First-principles data

| Formula | Case | Functional | Remark | Result |
|---|---|---|---|---|
| C-doped AlSb (F-43m, 5.4×10²⁰ cm⁻³, 3.12% of Al sites substituted) | regular array of uncharged dopant atoms, r2SCAN+rVV10-optimized cell of the undoped host, spin-orbit effects omitted | LAK on r2SCAN geometries | not checked against measurements | computed mean energy of the minority-spin impurity band in the gap (above the valence band edge) 0.95 eV; computed bottom of the minority-spin impurity band in the gap (above the valence band edge) 0.58 eV; computed top of the minority-spin impurity band in the gap (above the valence band edge) 1.05 eV; filling of the minority-spin impurity band in the gap 6 %; share on C of the minority-spin impurity band in the gap 16 %; share on C's neighbors of the minority-spin impurity band in the gap 47 % |
| HfS₂, P-3m1 phase, with 2.08% of Hf replaced by V (3.1 × 10^20 cm^-3) | bulk layered host at its undoped r2SCAN+rVV10 lattice constants, regularly spaced neutral dopants, without spin-orbit effects | TASK on r2SCAN+rVV10 geometries | not checked against measurements | computed mean energy of the minority-spin impurity band in the gap (above the valence band edge) 1.75 eV; computed bottom of the minority-spin impurity band in the gap (above the valence band edge) 1.70 eV; computed top of the minority-spin impurity band in the gap (above the valence band edge) 1.80 eV; filling of the minority-spin impurity band in the gap 0.0 %; share on V of the minority-spin impurity band in the gap 78 %; share on V's neighbors of the minority-spin impurity band in the gap 8 % |
| bulk AlN (P63mc) in which germanium occupies 2.78% of the aluminum positions (impurity density 1.3×10²¹ cm⁻³) | neutral dopants in a periodic supercell, undoped r2SCAN lattice parameters, without SOC | TASK on r2SCAN geometries | not checked against measurements | computed mean energy of the minority-spin impurity band in the gap (above the valence band edge) 5.29 eV; computed bottom of the minority-spin impurity band in the gap (above the valence band edge) 5.03 eV; computed top of the minority-spin impurity band in the gap (above the valence band edge) 5.40 eV; filling of the minority-spin impurity band in the gap 0.0 %; share on Ge of the minority-spin impurity band in the gap 36 %; share on Ge's neighbors of the minority-spin impurity band in the gap 47 % |
| diamond (Fd-3m) with Ga on 0.781% of the C sites (1.4×10²¹ cm⁻³) | periodic array of neutral dopants, at the undoped r2SCAN lattice, no spin-orbit coupling | LAK on r2SCAN geometries | not checked against measurements; its carriers are neither clearly free nor bound; the valence band edge is ill-defined | computed mean energy of the minority-spin impurity band in the gap (above the valence band edge) 0.41 eV; computed bottom of the minority-spin impurity band in the gap (above the valence band edge) 0.23 eV; computed top of the minority-spin impurity band in the gap (above the valence band edge) 0.66 eV; filling of the minority-spin impurity band in the gap 58 %; share on Ga of the minority-spin impurity band in the gap 21 %; share on Ga's neighbors of the minority-spin impurity band in the gap 30 % |
| O-substituted AlSb (F-43m, Sb-site dopant fraction 6.25%, dopant concentration 1.1×10²¹ cm⁻³) | neutral dopants repeated periodically, r2SCAN-rVV10 lattice constants of the undoped host, site symmetry 3m, SOC neglected | LAK on r2SCAN geometries | not checked against measurements | computed mean energy of the minority-spin impurity band in the gap (above the valence band edge) 1.19 eV; computed bottom of the minority-spin impurity band in the gap (above the valence band edge) 0.68 eV; computed top of the minority-spin impurity band in the gap (above the valence band edge) 1.37 eV; filling of the minority-spin impurity band in the gap 0.0 %; share on O of the minority-spin impurity band in the gap 8 %; share on O's neighbors of the minority-spin impurity band in the gap 26 % |